| compound | symmetry | system | method | result |
|---|---|---|---|---|
| Mg2Cd3Te5 | I-4m2 | +2.4% uniaxial strain along [100], other dimensions held | DFT (r2SCAN) | strain energy per atom 3.781 meV per atom; uniaxial tensile stress (negative in compression) 1.429 GPa |
| ZnO | #156 | +1.2% equibiaxial strain in (0001) | PET-OMat-S (machine-learned potential) | strain energy per atom 2.423 meV per atom; half-trace of the in-plane stress tensor (compression negative) 2.630 GPa |
| RbIn4I5 | I4/m | +2.25% biaxial strain in the (001) plane | DFT (r2SCAN) | strain energy per atom 4.714 meV per atom; half-trace of the in-plane stress tensor (compression negative) 0.699 GPa |
| Au2S | Pn-3m | -0.8% uniaxial strain along [111] | DFT (r2SCAN) | strain energy per atom 0.088 meV per atom; uniaxial tensile stress (negative in compression) -0.141 GPa |
| BaLaS2F | #129 | -0.5% equibiaxial strain in (100) | DFT (r2SCAN) | strain energy per atom 0.413 meV per atom; half-trace of the in-plane stress tensor (compression negative) -0.500 GPa |
| SrTaP2O8 | #12 | -1% equibiaxial strain in (001) | PET-OMAD-S (machine-learned potential) | strain energy per atom 1.025 meV per atom; half-trace of the in-plane stress tensor (compression negative) -1.063 GPa |
| cubic BAs | #216 | +2% strain along [001], no Poisson relaxation | SCAN+rVV10 | strain energy per atom 4.879 meV per atom; uniaxial tensile stress (negative in compression) 5.750 GPa |
| Al3NAs2 | #119 | -0.75% [110] uniaxial strain | DFT (r2SCAN) | strain energy per atom 0.398 meV per atom; uniaxial tensile stress (negative in compression) -0.946 GPa |
| tetragonal rutile SnO2 | - | +1.2% [001]/[110] shear strain | PET-MAD-S 1.6+D3(BJ) (machine-learned potential) | strain energy per atom 0.487 meV per atom; shear stress 1.140 GPa |
| stannite Cu2ZnSiTe4 | - | +0.75% [110] uniaxial strain | DFT (r2SCAN) | strain energy per atom 0.341 meV per atom; uniaxial tensile stress (negative in compression) 0.548 GPa |
| BaHgSe2 | #38 | +1% [100] uniaxial strain | DFT (PBEsol) | strain energy per atom 0.469 meV per atom; uniaxial tensile stress (negative in compression) 0.495 GPa |
| TlSe-type InGaTe2 | I4/mcm | +2% biaxial strain in the (110) plane | PET-MAD-S 1.6 (machine-learned potential) | strain energy per atom 3.462 meV per atom; half-trace of the in-plane stress tensor (compression negative) 0.883 GPa |
| NiTi martensite | - | +1.2% [100]/[010] shear strain | PET-OMat-S (machine-learned potential) | strain energy per atom 0.484 meV per atom; shear stress 0.933 GPa |
| Fe3Ge | #225 | +3% equibiaxial strain in (110) | MACE-MPA-0 (machine-learned potential) | strain energy per atom 20.31 meV per atom; half-trace of the in-plane stress tensor (compression negative) 8.442 GPa |
| ScAg3As2O8 | #12 | +3% strain along [010], no Poisson relaxation | r2SCAN+D3(BJ)-ATM+SOC | strain energy per atom 5.739 meV per atom; uniaxial tensile stress (negative in compression) 4.521 GPa |
| anatase TiO2 | I41/amd | +1% biaxial strain in the (100) plane | DFT (r2SCAN) | strain energy per atom 1.988 meV per atom; half-trace of the in-plane stress tensor (compression negative) 3.014 GPa |